DFT-r2SCAN gives K3(B12H12)Br (#166) an effective mass of electrons of 0.45 m_0.
DFT-r2SCAN predicts that SrCaPd2P2 (#164) (remark: metallic, and in good metals electrons carry most of the heat) has a bulk/shear modulus ratio of 2.28, a longitudinal wave velocity of 5.01 km/s, a transverse speed of sound of 2.63 km/s, a Debye sound velocity vD of 2.95 km/s, a Debye temperature of 318 K and a minimum phonon thermal conductivity of 0.75 W/m·K.
DFT-r2SCAN predicts that Sr2PN3 (Cmce) has a C44 of 41.7 GPa, a C55 of 83.3 GPa and a C66 of 44.0 GPa.
DFT-HSE06 gives BaCuP (P213) a computed band gap of 1.5 eV.
r2SCAN+rVV10 shifted to the HSE06 gap gives Ba2PaBr8 (C2/m) a long-wavelength refractive index of 1.73, an ion-clamped dielectric constant of 2.99, a n at 589 nm of 1.76, a Δn(λ → ∞) of 0.042, a birefringence Δn at 589 nm of 0.045 and a reciprocal dispersive power of 38.
r2SCAN+U gives Ag2MgMn2O6 (#148) a nearest-neighbour Mn–O distance of 1.91 angstrom, a nearest-neighbour Mg–O distance of 2.04 angstrom and a nearest-neighbour Ag–O distance of 2.50 angstrom.
DFT-r2SCAN predicts that La2Ga2Si (#63) has a C44 of 48.4 GPa, a C55 of 67.7 GPa and a C66 of 45.6 GPa.
DFT-r2SCAN predicts that MnB4 (Immm) has an interband contribution to ε2 at 0.5 eV of 11, an interband contribution to ε2 at 0.75 eV of 9.9, an interband contribution to ε2 at 1 eV of 9.8, an interband contribution to ε2 at 1.25 eV of 11, an interband contribution to ε2 at 1.5 eV of 13 and an interband contribution to ε2 at 2 eV of 8.5.
GW (G0W0@r2SCAN) gives Ca5Si2N6 (#12) a computed band gap of 4.2 eV.
DFT-r2SCAN gives MnCu4 (#87) a magnetization M of 0.8 μB/atom.
DFT-r2SCAN gives ScTi2Al (#63) a magnitude of e²qQ/h at the Al site of 12.2 MHz and a highest NQR transition frequency for Al of 3.66 MHz.
DFT-r2SCAN gives SrPd2B2C (#139) a magnitude of e²qQ/h at the Pd site of 196 MHz, a highest NQR transition frequency for Pd of 58.9 MHz, an electric field gradient Vzz at B of -1.97 ×10²¹ V/m², a η of the EFG at B of 0.00, a magnitude of e²qQ/h at the B site of 1.93 MHz and a highest NQR transition frequency for B of 0.965 MHz.